First-principles data

| Crystal | Space group | Case | Functional | Remark | Work function Φ [eV] | lab value |
|---|---|---|---|---|---|---|
| orthorhombic Cu2In intermetallic | Cmcm | (001) surface, 4.3 Å thick film | r2SCAN | - | 4.48 | - |
| tetragonal TiRhPtZn intermetallic | I-4m2 | (100) surface, 6.0 Å thick film | r²SCAN+SOC | - | 4.54 | - |
| tetragonal MnBiO4 (manganese bismuth oxide) | I4_1/amd | (110) surface, 5.1 Å thick film | PBEsol | - | 5.43 | - |
| rhombohedral CaAg2Ga intermetallic | R-3m | (10-10) surface, 3.9 Å thick film | LDA | - | 3.63 | - |
| tetragonal V7Pt intermetallic | I4/mmm | (100) surface, 6.3 Å thick film | r²SCAN+SOC | - | 4.76 | - |
| Sc2TeS | P63/mmc | (11-20) surface, 5.7 Å film | r2SCAN | - | 3.23 | - |
| tetragonal Ta2NbAl2 intermetallic | P4/mbm | (101) surface, 12.4 Å thick film | LDA | - | 3.81 | - |
| Mn3Fe | - | (0001) film, about 12 Å thick ({0001} on the underlying hexagonal axes) | mBEEF | - | 4.94 | - |
| tetragonal RuIr4Co3 intermetallic | P4/mmm | (110) surface, 5.6 Å thick film | vdW-DF-cx | doubtful | 4.90 | - |
| tetragonal Mg2LaSnGe (magnesium lanthanum tin germanide) | I4mm | (100) surface, 8.8 Å thick film | PBEsol | - | 3.68 | - |
| YPd2Ga | Pnma | (100) surface, 10.9 Å film | MVS | - | 4.29 | - |
| Mg4Co | C2/c | (001) surface, 11.7 Å film | PBEsol | - | 3.31 | - |
| cubic V(0001) surface | Im-3m | 10.6 Å thick film | LDA | - | 4.20 | V (Im-3m): work function 4.12 eV (thermionic) |
| ZrCu2In intermetallic | - | (110) film, thickness t ≈ 9 Å | LDA | doubtful | 4.45 | - |
| monoclinic Ti8AlSb2 (titanium aluminum antimonide) | C2/m | (100) surface, 13.3 Å thick film | PBEsol | - | 4.03 | - |
| orthorhombic Ti2AlO5 (titanium aluminum oxide) | Cmcm | (001) surface, 9.7 Å thick film | r²SCAN+D3(BJ) | - | 3.12 | - |